Task: estimate the TASK on r2SCAN geometries result for Ge-doped GaN (P63mc, 6.25% of N sites substituted, 2.7×10²¹ cm⁻³) (regularly spaced neutral dopants, constrained to the pristine r2SCAN cell, no SO coupling) (remark: not checked against measurements; the valence band edge is ill-defined).
Answer: calculated mean energy of the lowest majority-spin impurity band in the gap (above the valence band edge) 0.15 eV, calculated bottom of the lowest majority-spin impurity band in the gap (above the valence band edge) -0.53 eV, calculated top of the lowest majority-spin impurity band in the gap (above the valence band edge) 0.70 eV, filling of the lowest majority-spin impurity band in the gap 100 %, share on Ge of the lowest majority-spin impurity band in the gap 29 % and share on Ge's neighbors of the lowest majority-spin impurity band in the gap 29 %

Q: What does DFT (r2SCAN) give for an O atom (bonded to 2 In and 1 Ga; 3.01 Å from the defect) at an O vacancy holding two H (charge 0; as two H on metals; the missing O was bonded to 2 In, 1 Ga and 1 Zn; nearest metals Ga at 1.8 Å, In at 2.2 Å, In at 2.3 Å, Zn at 2.3 Å and In at 3.6 Å) in amorphous InGaZnO4 (cooled at 270 K/ps) (remark: not checked against measurements; a learned potential made the glass; with the core hole its sign may differ)?
A: The initial-state O 1s binding-energy shift (relative to its element's mean in the defect-free film) is -0.27 eV and the initial-state O 1s binding-energy shift (relative to the same atom without the defect) is 0.00 eV.

Q: What does transition-state theory on rev-vdW-DF2//r2SCAN+rVV10 give for the reaction AlCl3 → AlCl2* + Cl* (dissociative adsorption) on clean iridium (111) surface (1.02 nm² surface cell) (remark: r2SCAN+rVV10 missed its lab check on barriers)?
A: The log10 of the rate constant of crossing the barrier in s⁻¹ (from the adsorbed state, 100 °C) is 8.3, the log10 of the rate constant of crossing the barrier in s⁻¹ (from the adsorbed state, 200 °C) is 9.2, the log10 of the rate constant of crossing the barrier in s⁻¹ (from the adsorbed state, 300 °C) is 9.9 and the log10 of the rate constant of crossing the barrier in s⁻¹ (from the adsorbed state, 400 °C) is 10.3.

Task: estimate the r2SCAN+rVV10 result for benzotriazole adsorbed on amorphous SiO2 with 4.1 OH per nm² (not dissociated, surface concentration 0.69E14 cm-2) (remark: one small patch, and a learned potential made the glass; the surface is metastable, as it has a lower form).
Answer: shortest hydrogen bond (O-H···N, from the surface's H to the acceptor) 1.69 Å and largest change in N-N bond length on adsorption -0.019 Å

Q: What does rev-vdW-DF2 give for SiMe2(NMe2)2 adsorbed on bare Ru(0001) (coverage 0.99 per nm², intact) (remark: the same calculation in r2SCAN+rVV10 missed its lab check)?
A: The adsorption energy (negative if bound) is -1.68 eV.

Task: estimate the DFT (r2SCAN) result for a Ga atom (neighbours O at 1.85, 1.89 and 1.93 Å; H at 1.69 and 1.81 Å; nearest metal Ga at 3.15 Å; 1.57 Å from the defect) at an O vacancy holding two H (charge 0; as two H on metals; the missing O was bonded to 3 Ga; nearest metals Ga at 1.6 Å, Ga at 1.8 Å, Ga at 2.7 Å, Ga at 2.8 Å and Ga at 3.4 Å) in Ga₂O₃ (amorphous) (remark: such values missed their lab check; a learned potential made the glass).
Answer: quadrupole coupling C_Q of ⁷¹Ga -13.6 MHz and field-gradient asymmetry η 0.28

Q: What does DFT-PBEsol give for the 4-formula-unit SrTiO₃ perovskite supercell with 1 Hf substituted for Ti (film orientation: (001), biaxial strain: +3%, space group: P2, axes: pseudocubic with a ≤ b, single domain, temperature: 0 K, fixed strain) (remark: the same calculation in r2SCAN+rVV10 missed its lab check; for one orientation of the dopants; the cell is polar, so this may be a frozen ferroelectric's response; its symmetry isn't settled; omits the quantum motion that keeps real SrTiO3 non-polar)?
A: The permittivity between fields of ±1 MV/cm (normal to the film) is 114, the polarization induced by 1 MV/cm (normal to the film) is 10.01 μC/cm² and the energy density stored at 1 MV/cm (normal to the film) is 3.49 J/cm³.

Task: estimate the hybrid DFT (HSE06) result for the point defect Be_Zr in t-zirconium(IV) oxide (remark: this charge state isn't settled).
Answer: distance from the Be atom to its nearest neighbour, O (charge +4) 1.53 Å, displacement of the Be atom from the lattice site (charge +4) 1.06 Å, distance from the Be atom to its nearest neighbour, O (charge +3) 1.57 Å, displacement of the Be atom from the lattice site (charge +3) 0.83 Å, distance from the Be atom to its nearest neighbour, O (charge -2) 1.64 Å and displacement of the Be atom from the lattice site (charge -2) 0.92 Å